Calculated properties

Crystal; Space group; Case; Functional; Remark; E_m(V_O) for 3D percolation (HSE06) [eV]
tetragonal FeTiSbO₆; No. 102; -; HSE06 (on a learned potential's structures, which DFT didn't relax again where its forces were small, with any size correction from that potential's own relaxations, and in HSE06's lattice); here with no correction for the supercell's size; 1.73
rhombohedral lutetium zinc iron oxide LuZnFeO₄; No. 160; -; HSE06 (on a learned potential's structures, which DFT didn't relax again where its forces were small, with any size correction from that potential's own relaxations, and in HSE06's lattice); here with no correction for the supercell's size; 2.37
Sc3BO6; Cmc21; -; a search for hops corrected in HSE06 (with a learned potential, which alone relaxed some or all structures); here with no correction for the supercell's size; 1.08
monoclinic lithium niobium oxide LiNb₃O₈; No. 14; -; HSE06 (on a learned potential's structures, which DFT didn't relax again where its forces were small, with any size correction from that potential's own relaxations, and in HSE06's lattice); here with no correction for the supercell's size; 1.31
monoclinic Ti₃GeO₈; No. 10; ion: O, by: vacancy, directions: 3; HSE06 (on a learned potential's structures, which DFT didn't relax again where its forces were small, with any size correction from that potential's own relaxations, and in HSE06's lattice); here with no correction for the supercell's size; 1.50
tetragonal barium titanium niobium oxide BaTi₂Nb₂O₆; No. 123; -; HSE06 (on a learned potential's structures, which DFT didn't relax again where its forces were small, with any size correction from that potential's own relaxations, and in HSE06's lattice); -; 2.96
cubic ordered BaHf₀.₅Ti₀.₅O₃; No. 225; ion: O, by: vacancy, directions: 3; a search for hops corrected in HSE06 (with a learned potential, which alone relaxed some or all structures); here with no correction for the supercell's size; 0.76
HfGeO4; I41/a; -; a search for hops corrected in HSE06 (with a learned potential, which alone relaxed some or all structures); -; 1.49